Computed values

We ran HSE06 on C on O's site next to La on Zr's site in monoclinic ZrO2 [P21/c] (in its lowest form at each charge) (remark: the supercell may bias an open shell's anisotropy; its two charges lie on unlike sites or axes; not checked against measurements) and found that its CTL (+3/0) referenced to the valence band edge, cell volume changed hydrostatically by -1.5% is 3.076 eV, its CTL (+3/0) referenced to the valence band edge, cell volume changed hydrostatically by +1.5% is 3.003 eV, its ε(+3/0) − E_VBM at +2% biaxial (001) strain is 3.080 eV, its defect level E(+3/0) − Ev, uniaxially stressed along [100] to -1% strain is 3.059 eV and its defect level E(+3/0) − Ev, uniaxially stressed along [100] to +1% strain is 3.005 eV.
When the complex formed by Al substituting for Si and F substituting for O in zircon-type HfSiO4 (charge-state-specific ground-state geometry) is calculated with HSE06 (remark: the supercell may bias an open shell's anisotropy; not checked against measurements), the CTL (+1/0) referenced to the valence band edge, cell volume changed hydrostatically by -1.5% is 0.194 eV, the CTL (+1/0) referenced to the valence band edge, cell volume changed hydrostatically by +1.5% is 0.227 eV, the ε(+1/0) − E_VBM at -2% biaxial (001) strain is 0.181 eV, the ε(+1/0) − E_VBM at +2% biaxial (001) strain is 0.228 eV, the ε(+1/0) − E_VBM for the lowest-energy orientation under [100] uniaxial stress at -1% strain is 0.178 eV and the ε(+1/0) − E_VBM for the lowest-energy orientation under [100] uniaxial stress at +1% strain is 0.192 eV.
We ran HSE06 on Ca on Ga's site next to Ge on Ga's site in β-Ga2O3 [C2/m] (in its lowest form at each charge) (remark: the supercell may bias an open shell's anisotropy; not checked against measurements) and found that its CTL (+1/0) referenced to the valence band edge, cell volume changed hydrostatically by -1.5% is 0.495 eV, its CTL (+1/0) referenced to the valence band edge, cell volume changed hydrostatically by +1.5% is 0.524 eV, its ε(+1/0) − E_VBM at -2% biaxial (001) strain is 0.508 eV, its ε(+1/0) − E_VBM at +2% biaxial (001) strain is 0.423 eV, its defect level E(+1/0) − Ev, uniaxially stressed along [100] to -1% strain is 0.505 eV and its defect level E(+1/0) − Ev, uniaxially stressed along [100] to +1% strain is 0.505 eV.
We ran HSE06 on Li on Al's site next to Zn on Al's site in wurtzite AlN [P63mc] (in its lowest form at each charge) (remark: the pair may not be bound; not checked against measurements) and found that its CTL (-1/-2) referenced to the valence band edge, cell volume changed hydrostatically by -1.5% is 1.652 eV, its CTL (-1/-2) referenced to the valence band edge, cell volume changed hydrostatically by +1.5% is 1.655 eV, its ε(-1/-2) − E_VBM at -2% biaxial (001) strain is 1.876 eV, its ε(-1/-2) − E_VBM at +2% biaxial (001) strain is 1.448 eV, its ε(-1/-2) − E_VBM for the lowest-energy orientation under [100] uniaxial stress at -1% strain is 1.708 eV and its ε(-1/-2) − E_VBM for the lowest-energy orientation under [100] uniaxial stress at +1% strain is 1.631 eV.
We ran HSE06 on the complex formed by Be substituting for In and antisite P on the In sublattice in zinc-blende InP [F-43m] (charge-state-specific ground-state geometry) and found that its CTL (0/-1) referenced to the valence band edge, cell volume changed hydrostatically by -1.5% is 1.268 eV, its CTL (0/-1) referenced to the valence band edge, cell volume changed hydrostatically by +1.5% is 1.230 eV, its charge transition level ε(0/-1) relative to the VBM at -2% biaxial strain in the (001) plane, most favorable defect orientation is 1.145 eV, its charge transition level ε(0/-1) relative to the VBM at +2% biaxial strain in the (001) plane, most favorable defect orientation is 1.035 eV, its ε(0/-1) − E_VBM for the lowest-energy orientation under [110] uniaxial stress at -1% strain is 1.178 eV and its ε(0/-1) − E_VBM for the lowest-energy orientation under [110] uniaxial stress at +1% strain is 1.159 eV.
We ran HSE06 on Ge on C's site next to N on C's site in C [Fd-3m] (in its lowest form at each charge) and found that its CTL (0/-1) referenced to the valence band edge, cell volume changed hydrostatically by -1.5% is 4.379 eV, its CTL (0/-1) referenced to the valence band edge, cell volume changed hydrostatically by +1.5% is 4.325 eV, its charge transition level ε(0/-1) relative to the VBM at -2% biaxial strain in the (001) plane, most favorable defect orientation is 3.965 eV, its charge transition level ε(0/-1) relative to the VBM at +2% biaxial strain in the (001) plane, most favorable defect orientation is 3.907 eV, its ε(0/-1) − E_VBM for the lowest-energy orientation under [110] uniaxial stress at -1% strain is 4.211 eV and its ε(0/-1) − E_VBM for the lowest-energy orientation under [110] uniaxial stress at +1% strain is 4.199 eV.
When the complex formed by Au on a lattice site and C on a lattice site in diamond cubic Si [Fd-3m] (charge-state-specific ground-state geometry) is calculated with HSE06 (remark: the spin is unsure), the CTL (0/-1) referenced to the valence band edge, cell volume changed hydrostatically by -1.5% is 0.617 eV, the CTL (0/-1) referenced to the valence band edge, cell volume changed hydrostatically by +1.5% is 0.610 eV, the charge transition level ε(0/-1) relative to the VBM at -2% biaxial strain in the (001) plane, most favorable defect orientation is 0.654 eV, the charge transition level ε(0/-1) relative to the VBM at +2% biaxial strain in the (001) plane, most favorable defect orientation is 0.553 eV, the ε(0/-1) − E_VBM for the lowest-energy orientation under [110] uniaxial stress at -1% strain is 0.611 eV and the ε(0/-1) − E_VBM for the lowest-energy orientation under [110] uniaxial stress at +1% strain is 0.591 eV.
We ran HSE06 on the complex formed by Si substituting for Hf and Ta substituting for Hf in ferroelectric orthorhombic HfO2 (charge-state-specific ground-state geometry) (remark: the supercell may bias an open shell's anisotropy; its two charges lie on unlike sites or axes; not checked against measurements) and found that its CTL (-1/-2) referenced to the valence band edge, cell volume changed hydrostatically by -1.5% is 5.230 eV, its CTL (-1/-2) referenced to the valence band edge, cell volume changed hydrostatically by +1.5% is 5.080 eV, its ε(-1/-2) − E_VBM at -2% biaxial (001) strain is 5.156 eV, its ε(-1/-2) − E_VBM at +2% biaxial (001) strain is 5.132 eV, its defect level E(-1/-2) − Ev, uniaxially stressed along [100] to -1% strain is 5.110 eV and its defect level E(-1/-2) − Ev, uniaxially stressed along [100] to +1% strain is 5.186 eV.